| Formula | Space group | Case | Functional | Remark | Result |
|---|---|---|---|---|---|
| HfPd₂In | P4/mmm, tetragonal | (110)-oriented surface, t_film = 7.1 Å | DFT-r2SCAN | - | work function 4.3 eV |
| ZrAu₆Ag | C2/m, monoclinic | neutral Au vacancy (next to 1 Ag, 8 Au and 3 Zr), 32-atom host supercell | r2SCAN+D3(BJ)-ATM | - | density of states N(E) averaged over approximately E_F ± 0.4 eV 0.390 states/eV per atom |
| Ti₄NbRu₅ | P4/mmm, tetragonal | - | r2SCAN-L | - | calculated bandgap energy 0.0 eV |
| Ta3Nb4CN6 | I4mm | - | DFT-HSE06 | - | formation energy -1.0 eV atom⁻¹ |
| Ag₂CoAlF₇ weberite | - | Cl substitutional on F (next to 2 Co), 1 out of 28 | DFT-HSE06 | doubtful: two programs disagree under PBEsol | ΔE_sub 1.7 eV |
| Y4AlS3 | Cmmm | Cd substituting for Al, 1 in 4 | DFT-r2SCAN | - | density of states N(E) averaged over approximately E_F ± 0.4 eV 0.356 states/eV per atom |
| L10 CoPt | P4/mmm, tetragonal | Sn substitutional on Pt, 1 out of 16 | r2SCAN+rVV10 | - | ΔE_sub 0.5 eV |
| CdVO₃ | Pnma, orthorhombic | neutral O vacancy (4-fold site), 40-atom host supercell | r2SCAN+D3(BJ) | - | total spin moment m_s of the cell 8 Bohr magnetons; maximum local spin moment 0.780 Bohr magnetons |
| InSb | P3m1 | N substituting for Sb, 1 in 18 | DFT-r2SCAN | - | lattice constant a 4.560 Å; lattice parameter c 7.508 Å; average bond length at the dopant site (4 nearest neighbors) 2.267 Å; atomic volume change ΔΩ/Ω_0 -3.984 % |
| Pd₃S | Cmcm, orthorhombic | Br substitutional on S, 1 out of 8 | DFT-PBEsol | - | density of states N(E) averaged over approximately E_F ± 0.4 eV 0.541 states/eV per atom |
| Ti5AuIn4 | P4/mmm | - | PET-MAD-S 1.6 (machine-learned potential) | - | volume per atom 19 Å³ per atom |
| Ca₂Mg₆Y | P6/mmm, hexagonal | - | DFT-r2SCAN | - | volume per atom 28 Å³ per atom |